Simulation summary

| Crystal | Case | Theory | Remark | Result |
|---|---|---|---|---|
| reaction Mo((CH3)3CN)2(N(CH3)2)2* → Mo((CH3)3CN)2(CH3NCH2)(N(CH3)2)* + H* on Mo(110) precovered with 3.4 N(CH3)2 per nm² | 1.75 nm² cell | rev-vdW-DF2 | this method missed its lab check on clean surfaces' barriers; the layer rearranges into a higher form than its reference, and a lower one may exist | ETS − EIS, with the adsorbed reactant as initial state 1.00 eV; transition-state energy referenced to the vapour-phase reactant 0.47 eV |
| amorphous 1:3:2 indium-gallium-zinc oxide | O atom (neighbours Ga at 1.84 Å (which has 4 O), In at 2.10 Å (5 O), Zn at 2.13 Å (4 O); 2.56 Å from the defect) at interstitial H (charge 0; as H on metal; nearest metals Zn at 1.9 Å, Zn at 2.5 Å, Ga at 2.5 Å, Zn at 2.7 Å and Ga at 3.0 Å) | HSE06 on r2SCAN geometries | a learned potential made the glass; the structure isn't a minimum in HSE06; this form is never the stable one in HSE06 | Ns↑ − Ns↓ in the atom's PAW sphere 0.004 electrons; p-orbital spin population in the atom's PAW sphere 0.058 electrons |
| gas-phase dissociative ionization e⁻ + BMe2(OSiH3) → BMe2⁺ + SiH3O + 2 e⁻ | - | CCSD(T)//ωB97X-D3(BJ) | not checked against measurements | thermodynamic energy threshold E_thr at 0 K 12.56 eV |
| amorphous 4:2:3 indium-gallium-zinc oxide | O atom (of a hydroxyl; neighbours Zn at 1.98 Å (which has 4 O), In at 2.17 Å (5 O), In at 2.58 Å (5 O); H at 0.982 Å; 0.98 Å from the defect) at interstitial H (charge +1; as a hydroxyl; nearest metals Zn at 2.5 Å, In at 2.6 Å, In at 2.9 Å, In at 3.1 Å and Ga at 3.2 Å) | HSE06 on r2SCAN geometries | such values missed their lab check; a learned potential made the glass; the sign means little, as η is near 1 | C_Q (e²qQ/h) of ¹⁷O 5.81 MHz; ηQ 0.98 |
| Ba substituting for Mo in free-standing monolayer 2H-MoS₂ | - | HSE06 | a further charge may be stable | stable charge state at midgap Fermi level 0.00 e; most positive stable charge state 1 e; minimum stable charge state -1 e |
| free-standing (1̄11) slab of monoclinic (P21/c) HfO₂ with 6 cation layers | bare, doped with 2 In for Hf and 1 O vacancy per 44 Å² cell, dopants in the outermost cation layer | one-shot HSE06 on r2SCAN+rVV10 orbitals and geometries | the same calculation in r2SCAN+rVV10 missed its lab check | segregation energy from the film's middle (negative if favorable) -0.921 eV per In |
| isolated Rb⁰–Au⁰ atom pair | lowest electronic state found, the interaction energy over the bare nuclei's repulsion | scalar-relativistic r2SCAN | not checked against measurements | screening function at an interatomic distance of 1.4 Å 0.00139; screening function at an interatomic distance of 1.5 Å 0.000968; screening function at an interatomic distance of 1.6 Å 0.000662; screening function at an interatomic distance of 1.8 Å 0.000283; screening function at an interatomic distance of 2 Å 7.95e-05; screening function at an interatomic distance of 2.2 Å -3.77e-05 |
| the fcc Ir(111) / 4 atomic planes of bcc Ta(110) / fcc Ir(111) junction | listed from the bottom up, matched at 6:5:6 surface cells, strained by up to 0.9%, each crystal's close-packed rows turned from the last one's by 19° then 19°, the two leads twinned | r²SCAN | an idealized interface | net Bader charge per unit area of the lower Ir -6.7 e/nm²; tantalum net Bader charge per unit area 13.4 e/nm²; net charge per unit area of the top Ir from Bader analysis -6.7 e/nm² |
| amorphous Al3O3N | one Ar atom, at one cell's bottleneck, in a ring of 6 Al, 2 N and 4 O atoms, centred 0.66 Å from the nearest atom of the undisturbed glass, closest contact Ar to Al 2.27 Å | r2SCAN on r2SCAN+rVV10 geometries | not checked against measurements; a learned potential made the glass; bonds of the glass change | energy barrier for permeation from the gas phase to the highest saddle point on the most favourable path through the glass 5.88 eV; activation energy for diffusion, from the most stable site to the top of the easiest path through the glass 3.35 eV |
| Mo(CO)₂ bound to the silicon-terminated (101̄1) face of hexagonal-phase MoSi₂ | - | rev-vdW-DF2 | this method missed its lab check; the surface itself rearranges | formation energy (reference phases: Mo(s), CH₄(g), H₂O(g), H₂(g)) 3.02 eV |
| amorphous 5:1:3 indium-gallium-zinc oxide | Zn atom (bonded to 5 O; to 4 O without the defect; 3.30 Å from the defect) at interstitial H (charge -1; as a hydroxyl; nearest metals Zn at 2.7 Å, In at 2.8 Å, In at 2.8 Å, In at 2.8 Å and Zn at 2.9 Å) | r²SCAN | not checked against measurements; a learned potential made the glass; it may ionize in a larger cell; metals trap two of the electrons, and in HSE06 such forms are almost never as stable as charge +1; includes a lasting rearrangement of the glass; without the cell's charged background, about 0.2 eV higher per unit of positive charge; with the core hole its sign may differ | initial-state Zn 1s core-level binding energy shift relative to the Zn average in the defect-free film -0.56 eV; initial-state ΔBE(Zn 1s) vs. the same atom without the defect -0.31 eV |
| Cr(CO)₆ on H-precovered Ru(0001) at one monolayer, H in fcc hollows | coverage 0.99 per nm², intact | vdW-DF2 | not checked against measurements | electronic adsorption energy ΔE_ads, exothermic negative -0.37 eV |
| hydrolysis of Si(OH)₂F–OSiH₃ (a cluster mimicking SiO₂) at the Si–O bond promoted by H₂SO₄(aq) | 3 further explicit waters, etchant at 1 mol/L, its parts already together, associative path | LC-ωPBE-D3(BJ)/SMD//B3LYP-D4 | this method missed its lab check; the change with temperature is unreliable | log₁₀(k_TST/s⁻¹) per bond (80 °C, [preassociated etchant] = 1 M) 1.0; log₁₀(k_TST/s⁻¹) per bond (160 °C, [preassociated etchant] = 1 M) 1.2 |
| amorphous HfO2 with 6.7 OH per nm² | reaction O-H* + MoCl5 → O-MoCl4* + HCl at a full inhibitor layer of butylphosphonic acid (bound by BuPO3H2 + OH* → PC4H10O3* + H2O; 3.3 per nm²), 1.19 nm² cell, gas at 10 Pa | transition-state theory on rev-vdW-DF2//r2SCAN+rVV10 | not checked against measurements; a higher saddle may lie on the way; an unconfirmed saddle; one patch of a glass that a learned potential made; with estimated vibrations | activation energy for reaction out of the adsorbed state from the Arrhenius equation at 400 °C 0.94 eV; log10 of the rate constant from the adsorbed state in s⁻¹ at 400 °C 4.8; log10(k_rev/s⁻¹) at 400 °C 9.3; log10 of the probability of reaction per gas-surface collision at 400 °C -8.9 |
| amorphous indium gallium oxide with an atomic In:Ga ratio of 1:1 | O atom (bonded to 1 In and 2 Ga; 1.64 Å from the defect) at interstitial H (charge +1; as a hydroxyl; nearest metals Ga at 2.3 Å, Ga at 2.3 Å, Ga at 2.5 Å, Ga at 2.9 Å and In at 3.2 Å) | r²SCAN | not checked against measurements; a learned potential made the glass; without the cell's charged background, about 0.2 eV higher per unit of positive charge; with the core hole its sign may differ | initial-state O 1s core-level binding energy shift relative to the O average in the defect-free film 0.30 eV; initial-state ΔBE(O 1s) vs. the same atom without the defect 0.79 eV |
| L12 Al₃Sc | r2SCAN structure | r2SCAN + Boltzmann transport with a constant relaxation time | this method missed its lab check on Hall coefficients for a constant mean free path | ordinary Hall coefficient for ωcτ ≪ 1 at 295 K (RH < 0 for electrons) -2.69 ×10⁻¹⁰ m³/C |